First-principles data

## Na<sub>2</sub>CuP [Cmcm]
r²SCAN+rVV10 results
formation energy from the elements: -0.45 eV atom⁻¹